| compound | symmetry | lab value | method | result |
|---|---|---|---|---|
| Ni2RuSi6 | Immm | - | PBEsol | unit cell dimension a 3.808 Å; b 5.527 Å; lattice parameter c 11.58 Å |
| O2Zr | C2/m | O2Zr (baddeleyite, P21/c): density = 5.69 g/cm³ (pigment, specific gravity) | r2SCAN | unit cell dimension a 13.27 Å; b 3.987 Å; lattice parameter c 7.063 Å; crystal density 4.584 g/cc; mean nearest-neighbor separation 2.008 Å; conventional unit cell angle β 107.2 degrees |